crystal & space group & system & functional & result \\
\hline
MoPt4 & I4/mmm & - & optPBE-vdW & electronic density of states near the Fermi level (within about 0.4 eV) 1.039 states/eV per atom \\
Ce2SeF4 & R-3m & (10-11) surface, 7.0 Å film & PBEsol & mean nearest-neighbour distance 2.313 Å; film thickness measured between the outermost atomic centers 9.567 Å; closest atom–atom distance 2.008 Å \\